compound	method	site-to-nucleus distance of the largest interstitial site [Å]
the asymmetric 52.2° grain boundary (3 -4 0)/(2 -11 10) (Σ75) in fcc Rh	r2SCAN	2.19